Calculated properties

formula & system & method & remark & core-level Ga 2p binding-energy shift (relative to its element's mean in the defect-free film) [eV] \\
\hline
amorphous InGaZnO4 & Ga atom (neighbours O at 1.83, 1.84 and 1.92 Å; H at 1.62 Å; nearest metal In at 3.08 Å; 1.62 Å from the defect) at an O vacancy holding one H (charge +1; as H on metal; the missing O was bonded to 2 In and 1 Ga; nearest metals Ga at 1.8 Å, In at 2.2 Å, In at 3.0 Å, Ga at 3.7 Å and Ga at 3.7 Å) & HSE06 ΔSCF on r²SCAN geometries & not checked against measurements; a learned potential made the glass; without the cell's charged background, about 0.2 eV higher per unit of positive charge & 0.33 \\
amorphous Ga$_2$O$_3$ & Ga atom (with a share of the trapped electrons; neighbours O at 1.89, 1.94 and 1.95 Å; nearest metal Ga at 2.37 Å; 3.26 Å from the defect) at interstitial H (charge -1; as a hydroxyl; nearest metals Ga at 2.4 Å, Ga at 2.7 Å, Ga at 2.8 Å, Ga at 2.9 Å and Ga at 3.1 Å) & LAK ΔSCF on r²SCAN geometries & not checked against measurements; a learned potential made the glass; metals trap two of the electrons, and in HSE06 such forms are almost never as stable as charge +1; without the cell's charged background, about 0.2 eV higher per unit of positive charge & -0.60 \\